Computed values

We ran DFT-HSE06 on MoAu₅ [Cmmm] (remark: not the ground state) and found that its average DOS within approximately ±0.2 eV of the Fermi level is 0.324 states/eV per atom, its electron spin polarization in an energy window around EF is -13.86 % and its maximum local spin moment is 2.987 μ_B.